compound	system	method	remark	apparent barrier (transition state vs. separated reactants) [eV]	activation energy E$_{a}$ referenced to the adsorbed state [eV]	E(adsorbed products) − E(separated reactants) [eV]	overall reaction energy, separated reactants to separated products [eV]
non-crystalline SiO$_{2}$ with 4.1 surface OH groups per square nanometer	reaction [C2H3O2]* + Hf(NO3)4 → NO3* + [C2H3O2]Hf(NO3)3 at a full inhibitor layer of acetic acid (bound by AcOH + OH* → C2H3O2* + H2O; 3.4 per nm²), less one molecule per cell,, 1.45 nm² supercell	ωB97M-V//r²SCAN+rVV10	not checked against measurements; one patch of a glass that a learned potential made; the slab has a lower form	0.50	1.99	-0.53	0.14